Crystal  Space group  Case  Functional  Remark  Result
Ba1 Cu1 Ga3  #107  -  LDA  doubtful: it includes the strain energy of another functional's geometry  ΔE_f -0.4 eV atom⁻¹
Ca6 O8 Pt1  #225  neutral interstitial lithium atom, 30-atom cell  HSE06  -  theoretical highest occupied to lowest unoccupied eigenvalue gap 1.973 eV; net magnetic moment of the simulation cell (spin only) 1 Bohr magnetons; maximum local spin moment 0.451 Bohr magnetons
Al1 Sc1 Ti1 Zr1 (1 0 0) surface  #129  4.2 Å film  PBEsol+DMFT  -  largest persistent d-electron local moment in the paramagnet 0.286 Bohr magnetons; max. d-shell μ_inst 1.684 Bohr magnetons; m*/m_band 1.089
Br1 Po1 Rh1  #12  2D form, 3 layers  r2SCAN+D3(BJ)  -  electron affinity 4.1 eV
Cs1 K1 Se5  #8  neutral cesium vacancy, 28-atom cell  r2SCAN  -  theoretical maximum bandgap in the neighbourhood of the Fermi energy 1.243 eV; theoretical highest occupied to lowest unoccupied eigenvalue gap 0.000 eV
ordered Mg0.5Zn0.5Sc  #99  -  PBEsol  -  elastic Debye temperature θ_D 385.1 K
Mg1 Pd14 Sb1  #123  platinum substitutional on palladium (site 1 of 5), 1 in 28  r2SCAN+SOC  -  density of states within about 0.4 eV of the Fermi energy 1.087 states/eV per atom
Ba2CrO3F  P4/nmm  (100) surface, 5.9 Å film  PBEsol  -  E_surf 0.9 J/m^2
HfTaB4  P6/mmm  (11-20) surface, 7.8 Å film  rMS-RPBEl  -  density of states within about 0.2 eV of the Fermi energy 0.205 states/eV per atom
RbNaCdO2  C2/c  -  PBEsol  -  elastic Debye temperature θ_D 184.5 K
Ca1 Co1 Si1  #129  rhodium substitutional on cobalt, 1 in 8  PET-OMat-S (machine-learned potential)  -  ΔE_sub -0.9 eV
Ga1 Pt2 Zr2 (1 0 0) surface  #15  17.7 Å film  r2SCAN  -  WF 3.9 eV
ordered Pd5Se0.5S0.5  #2  -  PBEsol  doubtful: the cell and its end members may not have kept one structure  ΔE_mix vs. C2/m Pd5Se and C2/m Pd5S 0.679 meV atom⁻¹
Al3 Ni1 Rh2  #123  -  LDA  -  density of states within about 0.4 eV of the Fermi energy 0.377 states/eV per atom
Ge3 S1 Se1 Te1 (0 1 0) surface  #8  5.9 Å film  HSE06  -  theoretical minimum direct band gap 1.103 eV
ordered In0.4Ga0.6P0.4As0.6  #8  zinc substitutional on indium (next to 3 As and 1 P), 1 in 6  HSE06  -  theoretical maximum bandgap in the neighbourhood of the Fermi energy 0.892 eV; theoretical highest occupied to lowest unoccupied eigenvalue gap 0.000 eV